We ran r2SCAN+rVV10 on indium gallium aluminum arsenide (InGa3Al2As6) (space group P3m1, trigonal) (+1% biaxial strain in the (11-20) plane, other dimensions held) and found that its harmonic mean of the directional hole effective masses is 0.195 m₀. We ran PBE on magnesium zinc oxide (MgZn5O6) (space group Cm, monoclinic) and found that its harmonic mean of the directional hole effective masses is 0.615 m₀. We ran PBEsol on hafnium silicate (space group C2/c, monoclinic) (on the lattice of GeSiO4) and found that its harmonic mean of the directional hole effective masses is 1.681 m₀. We ran r2SCAN+D3(BJ) on CsKTeCl6 (space group F-43m, cubic) (+4.5% biaxial strain in the (111) plane, other dimensions held) and found that its harmonic mean of the directional hole effective masses is 2.774 m₀.